Simulation summary

compound; space group; method; result
NaAcSe2; I4_1/amd, tetragonal; r2SCAN+rVV10; "in-plane (ab) hole effective mass 0.96 m₀; m*h,∥c 7.2 m₀"
CeCd3P3; P6_3/mmc, hexagonal; DFT (r2SCAN); in-plane (ab) hole effective mass 42 m₀
Y3TaO7; P1, triclinic; DFT (r2SCAN); "hole effective mass at 16° from the b axis 1.8 m₀; effective hole mass along a direction tilted 16° from the normal to the b–c plane 6.1 m₀"
PbAlF5; I4/m, tetragonal; DFT (r2SCAN); "in-plane (ab) hole effective mass 23 m₀; m*h,∥c 2.2 m₀"
Ca3AlAs3; Pnma, orthorhombic; DFT (r2SCAN); "hole effective mass along b 0.40 m₀; m*h,∥c 0.82 m₀; hole effective mass along [100] 1.3 m₀"
C17H13Cl2NO4; P-1, triclinic; r2SCAN+rVV10; "hole effective mass along a direction 5° from [110] 6.8 m₀; hole mass 4° off the ab-plane normal 29 m₀"
VBr3; C2/c; r2SCAN+U+rVV10; "out-of-plane hole effective mass (⊥ ab) 2.5 m₀; hole effective mass along [100] 11 m₀; hole effective mass along b 12 m₀"
CuAlF5; Immm, orthorhombic; DFT (r2SCAN); "hole effective mass along [100] 3.3 m₀; hole effective mass along b 30 m₀"
Rb2KSnF8; P2/m, monoclinic; DFT (r2SCAN); mh at 6° to [100] 9.8 m₀
perovskite terbium manganite; -; r2SCAN+U; "hole effective mass along b 1.9 m₀; hole effective mass along [100] 2.6 m₀; m*h,∥c 4.3 m₀"
Cs2CaZn2O4; C2/m, monoclinic; DFT (r2SCAN); "hole effective mass at 13° from the c axis 2.0 m₀; hole effective mass along b 4.0 m₀; effective hole mass along a direction tilted 13° from the normal to the b–c plane 5.1 m₀"
ordered Cs0.25Na0.5Li0.25H; Cmcm, orthorhombic; DFT (r2SCAN); "hole effective mass along [100] 1.5 m₀; m*h,∥c 1.9 m₀; hole effective mass along b 2.1 m₀"